Computed values

DD-RSH-CAM predicts that a missing O atom (v_{O}) in tetragonal calcium silver oxide (CaAg2O4) [I4_1/a, #88] has an ε(2+/1+) − E_v of 0.63 eV, an E_c − ε(2+/1+) of 2.34 eV, an ε(1+/0) − E_v of 1.85 eV, a donor ionization energy (1+/0) of 1.12 eV, an acceptor ionization energy (0/1−) of 2.17 eV and an E_c − ε(0/1−) of 0.79 eV. HSE06 hybrid DFT predicts that thiospinel Rh2FeS4 (111) (top layer Rh, then Fe, from the bulk band edges) has an E_vac − E_VBM of 4.4 eV.